First-principles data

formula  space group  system  functional  remark  result  measured
Y3Sc2InN6  Pmm2  -  PET-OMAD-S (machine-learned potential)  -  energy of formation -1.6 eV/atom  -
trigonal Se  P3121  neutral Se vacancy, under +3% of biaxial strain in the (0001) plane, 27-atom cell  DFT-LDA  -  calculated widest gap near the Fermi level 0.304 eV; calculated gap between filled and empty levels 0.112 eV  undoped Se (P3121): band gap = 1.74 eV
rock-salt indium(III) nitride(001) surface  -  4.7 Å film  PBE+D3  doubtful: it includes the strain energy of another functional's geometry  surface energy 1.1 J/m2  -
TiSiN2O  P1  neutral Si antisite on the Ti site (Si(Ti)), 30-atom cell  DFT-LDA  -  mean outward shift of the defect site's first shell of neighbours -0.149 Å; largest shift of a host atom 0.239 Å  -